First-principles data

Calculations on Ge3Mo4N3 (P63/mcm) with DFT (r2SCAN) yield a formation enthalpy of -0.13 eV/atom.
Calculations on Pb1 Zr2 (Pnma) with DFT (r2SCAN) yield a formation enthalpy of -0.32 eV/atom.
Calculations on Zr4NbHgCdTlB8 (P31m) with DFT (r2SCAN) yield a formation enthalpy of -0.76 eV/atom.
With DFT (r2SCAN), we obtain for Li1 Nb8 O11 (P$\bar{3}$m1) a formation enthalpy of -2.17 eV/atom.
With DFT (r2SCAN), we obtain for Cr1 O4 Pd1 (Pmn2$_{1}$) a formation enthalpy of -1.30 eV/atom.
Calculations on Zr3N2Se2 (R-3m) with DFT (r2SCAN) yield a formation enthalpy of -1.65 eV/atom.
Calculations on Ga1 Nb7 O12 (R3) with DFT (r2SCAN) yield a formation enthalpy of -2.53 eV/atom.
Calculations on aluminum tantalate (AlTaO$_{4}$) (P4$_{2}$/n) with DFT (r2SCAN) yield a formation enthalpy of -3.05 eV/atom.
Calculations on barium metatantalate (BaTa$_{2}$O$_{6}$) (Cmcm) with DFT (r2SCAN) yield a formation enthalpy of -3.28 eV/atom.
Calculations on ilmenite-type MgSnO3 (R-3) with HSE06+D3 yield a formation enthalpy of -2.25 eV/atom.
Calculations on Cu1 Nb1 O4 (P2/c) with DFT (r2SCAN) yield a formation enthalpy of -1.84 eV/atom.
With r2SCAN+rVV10, we obtain for Ni4 Sr3 (P$\bar{3}$m1) a formation enthalpy of -0.02 eV/atom.
Calculations on MgNi4Sb2 (I4/mcm) with DFT (r2SCAN) yield a formation enthalpy of -0.20 eV/atom.
With DFT (PBEsol), we obtain for Ta2BC (Cmcm) a formation enthalpy of -0.74 eV/atom.
Calculations on Cd5Zn(SH)S5Cl (Pmn21) with r2SCAN+rVV10 yield a formation enthalpy of -0.79 eV/atom.
With DFT (r2SCAN), we obtain for KAsO3 (P-1) a formation enthalpy of -1.65 eV/atom.
With DFT (r2SCAN), we obtain for Cs2HfTa3O9F3 (P-43m) a formation enthalpy of -3.26 eV/atom.
Calculations on La3WO7 (P21/m) with r2SCAN+U yield a formation enthalpy of -3.37 eV/atom.
With DFT (r2SCAN), we obtain for Au1 Mn2 V1 (P4/mmm) a formation enthalpy of -0.30 eV/atom.
With DFT (r2SCAN), we obtain for Zn (Fm-3m) a formation enthalpy of 0.03 eV/atom.
With r2SCAN+U, we obtain for Y7Cu16TaO32 (P1) a formation enthalpy of -1.88 eV/atom.
Calculations on sinhalite (MgAlO(BO$_{3}$)) with DFT (r2SCAN) yield a formation enthalpy of -3.00 eV/atom.
Calculations on PdPtIn2 (Fm-3m) with DFT (r2SCAN) yield a formation enthalpy of -0.55 eV/atom.
Calculations on Gd1 Hg30 Li1 S24 Se8 (Cm) with r2SCAN+rVV10 yield a formation enthalpy of -0.30 eV/atom.